trigonal Na3MnRhO3F2 (P3m1); r²SCAN+U; calculated density: 4.45 g/cm3; ΔE vs. competing phases: 53 meV/atom